Crystal  Symmetry  Theory  Remark  Magnetic moment per atom [Bohr magnetons per atom]
TaW$_{4}$GeB$_{2}$  I4/mcm  r2SCAN meta-GGA  -  0.00
Ta$_{2}$Te$_{2}$O$_{11}$  C2/c  HSE06 hybrid DFT  -  0.00
CaIn$_{2}$S$_{4}$ (calcium indium sulfide)  Pnma  r2SCAN+rVV10  -  0.00
TaHS$_{2}$  P6$_{3}$/mmc  r2SCAN+rVV10  -  0.00
Dy$_{15}$H$_{4}$O$_{15}$F$_{11}$  Cm  r2SCAN meta-GGA  4f moments left out  0.00
Pb$_{2}$ZnNiO$_{6}$  R3  r2SCAN+U  -  0.00
SrRu$_{2}$P$_{2}$  I4/mmm  r2SCAN meta-GGA  -  0.00
RuSi2  Cmce  r2SCAN+rVV10  -  0.00
Ca$_{14}$Ti$_{13}$H$_{2}$O$_{39}$  Pm  r2SCAN meta-GGA  -  0.00
HgZn$_{4}$BeTe$_{6}$  Cm  r2SCAN+rVV10  -  0.00
Ta2VO6  P42/mnm  r2SCANh  -  0.00
Bi$_{2}$Ge$_{3}$Te$_{6}$  P6$_{3}$mc  optB86b-vdW  -  0.00
Ir$_{9}$O  Cmcm  r2SCAN meta-GGA  -  0.00
beta-uranyl hydroxide  -  r2SCAN+rVV10  -  0.00
ZnGe$_{2}$  Cmcm  r2SCAN meta-GGA  -  0.00
LiCuSnS$_{3}$  Cc  r2SCAN meta-GGA  -  0.00